According to optB88-vdW, trigonal SnHfS2Te2 [P3m1] (remark: doubtful: it includes the strain energy of another functional's geometry) has a formation enthalpy of -0.79 eV per atom.

According to GGA-PBEsol, LiVNBr [P-6m2] (at 6 GPa) has a total magnetic moment per atom of 0.09 Bohr magnetons per atom.